Calculated properties

## am-InGaZnO4, O atom (bonded to 1 In, 1 Ga and 1 Zn; 2.71 Å from the defect) at interstitial H (charge +1; as a hydroxyl; nearest metals Zn at 2.5 Å, Ga at 2.5 Å, In at 2.6 Å, Zn at 2.6 Å and In at 2.9 Å)
HSE06 on r²SCAN geometries results
remark: such values missed their lab check; a learned potential made the glass; includes a lasting rearrangement of the glass
quadrupole coupling C_Q of ¹⁷O: 4.61 MHz